First-principles data

formula & space group & case & functional & computed bandgap energy [eV] & observed \\
\hline
Cu2CdGeSe4 & Pmn21 & (110) surface, 10.4 Å film & r2SCAN & 0.99 & bulk Cu2CdGeSe4 (wurtz-stannite, Pmn21): band gap 1.2 eV (300 K, direct) \\
Ta4Nb5 & I4/mmm & (100) surface, 19.7 Å film & PBEsol & 0.00 & - \\